{"formula": "ordered Mg0.25Zn0.75Se", "sg": "P-43m", "case": "Cr_Mg defect, alloy with ordered site occupancies", "xc": "DD-RSH-CAM", "distance from the Cr atom to its nearest neighbour, Se (charge +1) [Å]": 2.45, "displacement of the Cr atom from the lattice site (charge +1) [Å]": 0.12, "distance from the Cr atom to its nearest neighbour, Se (charge 0) [Å]": 2.55, "displacement of the Cr atom from the lattice site (charge 0) [Å]": 0.01, "distance from the Cr atom to its nearest neighbour, Se (charge -1) [Å]": 2.57, "displacement of the Cr atom from the lattice site (charge -1) [Å]": 0.01}